Calculated properties

HSE06 hybrid DFT gives the (Se_Si–Ga_Si) defect complex in Si (most stable configuration of each charge state) a hydrostatic strain-induced shift in formation energy for charge state q = 0 at ΔV/V = -1.5% of 66 meV, a hydrostatic strain-induced shift in formation energy for charge state q = 0 at ΔV/V = +1.5% of -68 meV, an E_f(ε) − E_f(0) for charge state q = 0, biaxial strain ε = -2% in the (001) plane, most favorable orientation of 70 meV, an E_f(ε) − E_f(0) for charge state q = 0, biaxial strain ε = +2% in the (001) plane, most favorable orientation of -160 meV, a formation enthalpy change of the defect in charge state 0 with uniaxial loading along [110] to -1% strain, preferred orientation of 9 meV and a formation enthalpy change of the defect in charge state 0 with uniaxial loading along [110] to +1% strain, preferred orientation of -51 meV.
HSE06 hybrid DFT gives Y on Hf's site next to Y on Zr's site in HfZrO4 (Pc) (an ordered alloy, in its lowest form at each charge) (remark: the pair may not be bound; not checked against measurements) a ΔE^f (q = -2, EF = Ev, hydrostatic, ΔV/V0 = -1.5%) of 303 meV, a ΔE^f (q = -2, EF = Ev, hydrostatic, ΔV/V0 = +1.5%) of -284 meV, a strain-induced shift in formation energy under -2% in-plane biaxial strain on (001), q = -2, EF = E_VBM of 499 meV, a strain-induced shift in formation energy under +2% in-plane biaxial strain on (001), q = -2, EF = E_VBM of -440 meV, a change in defect formation energy at -1% strain under uniaxial stress along [100], charge state -2, Fermi level at the VBM of 22 meV and a change in defect formation energy at +1% strain under uniaxial stress along [100], charge state -2, Fermi level at the VBM of -20 meV.
HSE06 hybrid DFT gives the (Sc_Si–Al_Si) defect complex in 4H-SiC (P6₃mc) (most stable configuration of each charge state) (remark: the spin is unsure; not checked against measurements) a hydrostatic strain-induced shift in formation energy for charge state q = 0 at ΔV/V = -1.5% of 269 meV, a hydrostatic strain-induced shift in formation energy for charge state q = 0 at ΔV/V = +1.5% of -265 meV, a change in defect formation energy at -2% biaxial strain in the (001) plane for charge state 0 of 756 meV, a change in defect formation energy at +2% biaxial strain in the (001) plane for charge state 0 of -799 meV, a formation enthalpy change of the defect in charge state 0 with uniaxial loading along [100] to -1% strain, preferred orientation of 141 meV and a formation enthalpy change of the defect in charge state 0 with uniaxial loading along [100] to +1% strain, preferred orientation of -165 meV.
HSE06 hybrid DFT gives the (Nb_Zr–C_O) defect complex in monoclinic ZrO₂ (P2₁/c) (most stable configuration of each charge state) (remark: not checked against measurements) a ΔE^f (q = -1, EF = Ev, hydrostatic, ΔV/V0 = -1.5%) of 33 meV, a ΔE^f (q = -1, EF = Ev, hydrostatic, ΔV/V0 = +1.5%) of -8 meV, a strain-induced shift in formation energy under -2% in-plane biaxial strain on (001), q = -1, EF = E_VBM of 97 meV, a strain-induced shift in formation energy under +2% in-plane biaxial strain on (001), q = -1, EF = E_VBM of -34 meV, a change in defect formation energy at -1% strain under uniaxial stress along [100], charge state -1, Fermi level at the VBM of 41 meV and a change in defect formation energy at +1% strain under uniaxial stress along [100], charge state -1, Fermi level at the VBM of -35 meV.